Task: estimate the r²SCAN result for the (001) surface of Pd2Cu8AgAu13 in Cmm2.
Answer: surface energy σ 0.89 J/m2

Task: estimate the r2SCAN+U+rVV10 result for KMoReO7(150) in Cmc2_1.
Answer: surface energy σ 0.42 J/m2